DFT results

C2H4N2S2 in P21/c, at 1 GPa
functional: vdW-DF2
calculated band gap: 2.13 eV